Simulation summary

WV2B6 [P6/mmm] by PET-OMAD-S (machine-learned potential) → lowest Γ-point phonon frequency excluding acoustic modes (imaginary reported as negative) 161.0 1/cm
Mn3Si [Pm-3m], same cell size and shape as Mn3Ge by HISS (remark: doubtful) → lowest Γ-point phonon frequency excluding acoustic modes (imaginary reported as negative) 145.3 1/cm
K3AuO2 [Ibam] by LDA (remark: doubtful: the cell is unstable against strain in DFT) → VRH shear modulus G 17.56 GPa, modulus of elasticity (Hill average) 46.74 GPa, polycrystalline Poisson's ratio ν (Hill average) 0.331, polycrystalline longitudinal sound velocity 3.686 km/s, polycrystalline shear wave velocity 1.854 km/s, θD from the mean sound velocity 233.0 K
La2RuCuZn4 [Amm2] by PET-MAD-S 1.6 (machine-learned potential) (remark: without LO-TO splitting) → maximum zone-center phonon frequency (no LO-TO splitting) 176 1/cm